Computed values

[r2SCAN+rVV10] BaSrCdAsP (Cmc21): second-order elastic constant C44 = 23.0 GPa, second-order elastic constant C55 = 34.1 GPa, second-order elastic constant C66 = 39.4 GPa
[DFT-r2SCAN] Eu2(C2O4)(HPO3)2·4H2O (P-1): second-order elastic constant C44 = 16.3 GPa, second-order elastic constant C55 = 15.2 GPa, second-order elastic constant C66 = 24.4 GPa, second-order elastic constant C14 = -1.8 GPa, second-order elastic constant C15 = 7.1 GPa, second-order elastic constant C16 = -7.6 GPa
[DFT-r2SCAN] orthorhombic AlSY₂ (Cmcm, no. 63): second-order elastic constant C11 = 69.0 GPa, second-order elastic constant C12 = 61.1 GPa, second-order elastic constant C13 = 78.1 GPa, second-order elastic constant C22 = 186 GPa, second-order elastic constant C23 = 25.5 GPa, second-order elastic constant C33 = 135 GPa
[r2SCAN+rVV10] C8H22I6N2 (P-1): second-order elastic constant C24 = 1.3 GPa, second-order elastic constant C25 = -0.2 GPa, second-order elastic constant C26 = 0.0 GPa, second-order elastic constant C34 = -1.9 GPa, second-order elastic constant C35 = 13.0 GPa, second-order elastic constant C36 = -0.9 GPa